crystal	symmetry	system	method	CBM effective mass [m_e]
Zr3Si3N8	No. 146	-	rev-vdW-DF2	0.99
hexagonal La2O3	P-3m1	-3% biaxial strain in the (0001) plane	WC	1.21
MgZnSiGeO6	No. 146	(0001) plane strained biaxially by +3%, remaining dimensions unchanged	PBEsol	0.28
beta-iron tetraphosphide	-	-	PBEsol	0.51